Simulation summary

[DFT (PBEsol)] LiFeP (lithium iron phosphide) (P4/nmm), substitutional Pt on the Fe site (PtFe), 1 in 8: ΔE_sub = 0.03 eV
[PBE+D3] Ga3AlAs4 (Amm2), Ge substituting for Al, 1 in 4 (remark: doubtful: it includes the strain energy of another functional's geometry): ΔE_sub = 1.50 eV
[MACE-MPA-0 (machine-learned potential)] AsGa3In4P6 (Cm), substitutional C on the P site (CP) (site 5 of 6), 1 in 12: ΔE_sub = 2.71 eV
[MACE-MPA-0 (machine-learned potential)] Ga2AlN3 (gallium aluminum nitride) (P3m1), substitutional S on the N site (SN) (next to 4 Ga), under +4.5% of biaxial strain in the (0001) plane ({111} on the underlying cubic axes), 1 in 12: ΔE_sub = 0.91 eV
[DFT (LDA)] Ga3InS2Se2 (P3m1), substitutional Cl on the S site (ClS) (next to 3 In), 1 in 8 (remark: doubtful: it includes the strain energy of another functional's geometry): ΔE_sub = 0.55 eV
[PET-OMat-S (machine-learned potential)] TaNb2N3 (tantalum niobium nitride) (P-6m2), substitutional Ru on the Nb site (RuNb), 1 in 8: ΔE_sub = 3.54 eV
[MACE-MPA-0 (machine-learned potential)] CuAu-ordered GaAlN2 (P-4m2), P substituting for N, 1 in 16: ΔE_sub = 2.84 eV
[RPBE] AsMg2Na2Sb (Pmma), substitutional Te on the Sb site (TeSb), 1 in 4 (remark: doubtful: it includes the strain energy of another functional's geometry): ΔE_sub = 0.15 eV